Within RPBE//r²SCAN+rVV10, the etch reaction ZrF4(s) + 2 Hdmae(g) → ZrF2(dmae)2(g) + 2 HF(g) (dmae = 2-dimethylaminoethoxide) of bulk ZrF4 (space group C2/c) (remark: only r2SCAN+rVV10 has a lab check's verdict) is found to have a ΔE_overall per atom removed of 1.13 eV.

Within RPBE//r²SCAN+rVV10, the reaction Zn* + 2 F* + 2 H2O(g) → Zn vacancy + Zn(OH)2(g) + 2 HF(g) at a top Zn atom (originally bonded to 4 F and 1 O) on fluorine-passivated wurtzite ZnO(101̄0) with 11.9 fluorine atoms per nm² (surface area of 1.34 nm² per cell) (remark: r2SCAN+rVV10 missed its lab check on which materials etch; the surface is metastable, as it has a lower form) is found to have a ΔE_overall per atom removed of 2.03 eV.

The reaction In* + 3 HCl(g) + 2 PEt3(g) → In vacancy holding 3 H + InCl3(PEt3)2(g) at a top In atom (originally bonded to 5 O) on In₂O₃ (bixbyite), (111) surface, no adsorbates (surface area of 1.78 nm² per cell) was studied in r²SCAN+rVV10 (remark: not checked against measurements), where its ΔE_overall per atom removed equals -4.09 eV.

Within rev-vdW-DF2//r²SCAN+rVV10, the reaction Al* + 3 F* + 3 H(Me2amd)(g) → Al vacancy + Al(Me2amd)3(g) + 3 HF(g) (Me2amd = N,N'-dimethylacetamidinate) at a top Al atom (originally bonded to 3 O and 3 F) on F-terminated α-Al₂O₃(0001) (15.3 F/nm²) (surface area of 1.37 nm² per cell) (remark: r2SCAN+rVV10 missed its lab check on which materials etch) is found to have a ΔE_overall per atom removed of 4.93 eV.

Within RPBE//r²SCAN+rVV10, the etch reaction AlF3(s) + 2 H(Me2amd)(g) → AlF(Me2amd)2(g) + 2 HF(g) (Me2amd = N,N'-dimethylacetamidinate) of bulk AlF3 (space group R-3c) (remark: only r2SCAN+rVV10 has a lab check's verdict) is found to have a ΔE_overall per atom removed of 2.34 eV.

The etch reaction CdF2(s) + CH3COOH(g) → CdF(CH3COO)(g) + HF(g) of CdF₂ (bulk) (space group Fm-3m) was studied in r²SCAN+rVV10, where its ΔE_overall per atom removed equals 2.95 eV.

The reaction La* + 3 F* + 2 Ga(NMe2)3(g) → La vacancy + LaF(NMe2)2(g) + 2 GaF(NMe2)2(g) at a top La atom (originally bonded to 9 F) on LaF₃(0001) (surface area of 1.33 nm² per cell) was studied in HSE06-D3(BJ)//r²SCAN+rVV10 (remark: r2SCAN+rVV10 missed its lab check on which materials etch), where its ΔE_overall per atom removed equals 7.39 eV.

The reaction Hf* + 4 F* + 2 CO(g) → Hf vacancy + HfF4(CO)2(g) at a top Hf atom (originally bonded to 5 F and 1 O) on amorphous HfO₂ (6.7 F nm⁻²) (surface area of 1.19 nm² per cell) was studied in RPBE//r²SCAN+rVV10 (remark: not checked against measurements; one patch of a glass that a learned potential made; the surface is metastable, as it has a lower form), where its ΔE_overall per atom removed equals 1.37 eV.

Within ωB97M-V//r²SCAN+rVV10, the reaction Ga* + 3 F* + 3 Al(CH3)3(g) → Ga vacancy + Ga(CH3)3(g) + 3 AlF(CH3)2(g) at a top Ga atom (originally bonded to 3 F and 2 O) on fluorinated β-Ga₂O₃(010), θ(F) = 11.6 nm⁻² (surface area of 1.37 nm² per cell) (remark: r2SCAN+rVV10 missed its lab check on which materials etch; the surface is metastable, as it has a lower form) is found to have a ΔE_overall per atom removed of 1.37 eV.

The etch reaction AgCl(s) + Hacac(g) → Ag(acac)(g) + HCl(g) of AgCl (bulk) (space group Fm-3m) was studied in HSE06-D3(BJ)//r²SCAN+rVV10 (remark: only r2SCAN+rVV10 has a lab check's verdict), where its ΔE_overall per atom removed equals 3.20 eV.

Within r²SCAN+rVV10, the etch reaction YF3(s) + 2 Hacac(g) → YF(acac)2(g) + 2 HF(g) of YF₃ (bulk) (space group Pnma) is found to have a ΔE_overall per atom removed of 3.60 eV.

The reaction Hf* + 4 F* + 3 Zn(C2H5)2(g) → Hf vacancy + HfF(C2H5)3(g) + 3 ZnF(C2H5)(g) at a top Hf atom (originally bonded to 6 F) on HfF4(100) (1.52 nm² cell) was studied in HSE06-D3(BJ)//r²SCAN+rVV10 (remark: r2SCAN+rVV10 missed its lab check on which materials etch), where its ΔE_overall per atom removed equals 6.71 eV.

The reaction Sn* + 4 F* + 4 SiCl4(g) → Sn vacancy + SnCl4(g) + 4 SiFCl3(g) at a top Sn atom (originally bonded to 6 F) on SnF₄(001) (surface area of 1.65 nm² per cell) was studied in RPBE//r²SCAN+rVV10 (remark: r2SCAN+rVV10 missed its lab check on which materials etch), where its ΔE_overall per atom removed equals -1.74 eV.

Within RPBE//r²SCAN+rVV10, the reaction Co* + Htfac(g) → Co(tfac)(g) + 0.5 H2(g) (tfac = trifluoroacetylacetonate) at the added Co atom (originally bonded to 3 Co) on Co(0001) with an adatom (surface area of 1.31 nm² per cell) (remark: not checked against measurements) is found to have a ΔE_overall per atom removed of 1.73 eV.

Within r²SCAN+rVV10, the reaction Zn* + 2 F* + HCOOH(g) → Zn vacancy + ZnF(HCOO)(g) + HF(g) at a top Zn atom (originally bonded to 5 F) on ZnF₂(110) (surface area of 1.65 nm² per cell) (remark: this method missed its lab check on which materials etch) is found to have a ΔE_overall per atom removed of 3.85 eV.

The reaction Ni* + 2 Cl* + 2 PEt3(g) → Ni vacancy + NiCl2(PEt3)2(g) at a top Ni atom (originally bonded to 5 Cl) on NiCl₂(101̄4) (surface area of 1.44 nm² per cell) was studied in ωB97M-V//r²SCAN+rVV10 (remark: not checked against measurements; another spin state is close in energy), where its ΔE_overall per atom removed equals 0.36 eV.

Within r²SCAN+rVV10, the reaction Ti* + 4 F* + 2 CH4(g) → Ti vacancy + TiF2(CH3)2(g) + 2 HF(g) at a top Ti atom (originally bonded to 4 O and 2 F) on fluorinated anatase TiO2(101), with 10.3 F per nm² (1.16 nm² cell) (remark: this method missed its lab check on which materials etch) is found to have a ΔE_overall per atom removed of 8.00 eV.

Within r²SCAN+rVV10, the reaction Hf* + 4 F* + Hacac(g) → Hf vacancy + HfF3(acac)(g) + HF(g) at a top Hf atom (originally bonded to 6 F) on amorphous HfF₄ model (surface area of 1.39 nm² per cell) (remark: this method missed its lab check on which materials etch; one site of one small amorphous model) is found to have a ΔE_overall per atom removed of 2.70 eV.

The reaction Al* + 3 F* + HI(g) → Al vacancy + AlF2I(g) + HF(g) at a top Al atom (originally bonded to 4 F and 2 O) on amorphous AlOF model (rebuilt surface, 1.39 nm² simulation cell) was studied in rev-vdW-DF2//r²SCAN+rVV10 (remark: r2SCAN+rVV10 missed its lab check on which materials etch; one site of one small amorphous model), where its ΔE_overall per atom removed equals 5.02 eV.

Within HSE06-D3(BJ)//r²SCAN+rVV10, the etch reaction CoCl2(s) + 2 CO(g) → CoCl2(CO)2(g) of CoCl₂ (bulk) (space group R-3m) (remark: only r2SCAN+rVV10 has a lab check's verdict; another spin state is close in energy) is found to have a ΔE_overall per atom removed of 1.16 eV.

The etch reaction MgCl2(s) + 2 PEt3(g) → MgCl2(PEt3)2(g) of bulk MgCl2 (space group R-3m) was studied in ωB97M-V//r²SCAN+rVV10 (remark: only r2SCAN+rVV10 has a lab check's verdict), where its ΔE_overall per atom removed equals 0.43 eV.

The reaction Mg* + 2 F* + 2 NH3(g) → Mg vacancy + MgF2(NH3)2(g) at a top Mg atom (originally bonded to 5 F) on MgF2(110) (1.58 nm² cell) was studied in HSE06-D3(BJ)//r²SCAN+rVV10 (remark: not checked against measurements), where its ΔE_overall per atom removed equals 3.72 eV.

Within RPBE//r²SCAN+rVV10, the reaction Sn* + 4 F* + 2 H2(g) → Sn vacancy + SnH2F2(g) + 2 HF(g) at a top Sn atom (originally bonded to 5 O and 1 F) on fluorinated rutile SnO2(110), with 9.3 F per nm² (1.29 nm² cell) (remark: r2SCAN+rVV10 missed its lab check on which materials etch; sensitive to the slab's thickness) is found to have a ΔE_overall per atom removed of 3.03 eV.

The etch reaction GaF3(s) + HCl(g) → GaF2Cl(g) + HF(g) of GaF₃ (bulk) (space group R-3c) was studied in r²SCAN+rVV10, where its ΔE_overall per atom removed equals 2.51 eV.